hybrid DFT (HSE06) predicts that V_O near the a-Y2O3/a-SiO2 interface (1.3 Å into the amorphous Y2O3 from interface 1, total charge 0, reaction: among the atoms of the O vacancy + H2, a step that breaks Y-O, Y-H, Y-O and Y-H and forms Y-H, Y-O, Y-H and Y-H) (remark: one path at one site in one model; a more direct path may be much lower; an end point may not be fully relaxed; more than one step, with one saddle converged; not checked against measurements) has an apparent activation energy relative to the separated neutral site and gas-phase H2 of -0.47 eV. DFT (r2SCAN) predicts that an O vacancy near the interface of SiO2 on the polar faces of Al0.25Ga0.75N (5.9 Å into the amorphous SiO2 from interface 1, the metal face, (0001), of Al0.25Ga0.75N against SiO2, total charge 0, reaction: among the atoms of Si-Si + H2, a step that breaks H-H and forms Si-H and Si-H) (remark: one path at one site in one model; a more direct path may be much lower; may include a change elsewhere in the stack; not checked against measurements) has an apparent activation energy relative to the separated neutral site and gas-phase H2 of 1.74 eV.